DFT (r2SCAN) run on LiGe2N3 in Cmc21, In substituting for Ge, 1 in 12 finished: net spin moment of the cell = 1 μB, largest spin moment on one atom = 0.545 μB